Calculated properties

Task: estimate the r2SCAN result for HfTiAl2 (P4/mmm).
Answer: D(EF) with spin-orbit interaction 0.66 per eV per atom and cohesive energy per atom with spin-orbit coupling (SOC) 4.88 eV atom⁻¹

Task: estimate the r2SCAN result for ScPd9Sb2 (P4/mmm, #123).
Answer: D(EF) with spin-orbit interaction 0.38 per eV per atom